Computed values

K5 La1 Te8 [I-4, no. 82] by r²SCAN+rVV10 => mean atomic volume 41.0 Å3/atom
LuCdCI [P-3m1] by r²SCAN+D4 => ρ 8.06 g/cm³
C15b MgCu4Sn by r²SCAN => ρ 7.73 g/cm³, energy relative to competing phases -23 meV atom⁻¹, cohesive energy 3.54 eV/atom, Fermi-level density of states 0.14 per eV per atom
Nb4 Ru4 Tc1 Y1 [P4/m, no. 83] by r²SCAN => energy relative to competing phases 42 meV atom⁻¹, Fermi-level density of states 0.65 per eV per atom
Rh2AgSn [Fm-3m] by isotropic Eliashberg theory in PBEsol => isotropic Eliashberg Tc 0.0 K
Br1 I1 Lu2 O2 [R-3m, no. 166] by rev-vdW-DF2 => net spin moment 0.00 μ_B/atom
B1 F6 Lu1 [I-4, no. 82] by r²SCAN => mean atomic volume 12.9 Å3/atom
B6 Cs1 O12 Sb1 [R3, no. 146] by HSE => calculated bandgap energy 6.72 eV
Al1 B4 V1 [Immm, no. 71] by r²SCAN => ΔHf -0.40 eV/atom
VP2 (vanadium diphosphide) [C2/m, no. 12] by r²SCAN => net spin moment 0.00 μ_B/atom
Cs2 S2 Se3 [Cmc21, no. 36] by G0W0@r²SCAN (with r²SCAN's spin-orbit coupling added) => calculated direct bandgap Eg,dir (G0W0 with SOC) 2.31 eV, calculated ΔEg (direct minus fundamental, SOC-corrected G0W0) 0.11 eV
Sb2SiS2F6 [C2] by r²SCAN+rVV10 with independent particles and HSE06's gap, at long wavelengths => Δn(ω→0) in the IPA 0.082, long-wavelength refractive index (IPA) 1.97
cubic vacancy-ordered double perovskite rubidium hexaiodostannate(IV) by r²SCAN+rVV10 => ΔHf -1.00 eV/atom
C1 N1 Nb2 [P4/mmm, no. 123] by r²SCAN => width of the photon-energy interval showing hyperbolic behaviour 0.00 eV, C* value in CIELAB colour space 25, L* 89, a* (CIE 1976 L*a*b*) -1, b* (yellowness/blueness) 25, minimum plasma frequency over polarization directions 8.47 eV
B1 N1 O6 Pb2 [P3, no. 143] by r²SCAN+rVV10 => net spin moment 0.00 μ_B/atom
Be2 F6 K1 Na1 [P-1, no. 2] by r²SCAN+rVV10 => frequency of the lowest-lying optic mode at the zone centre 49 1/cm, max. Gamma-point phonon frequency (incl. LO/TO splitting) 1018 1/cm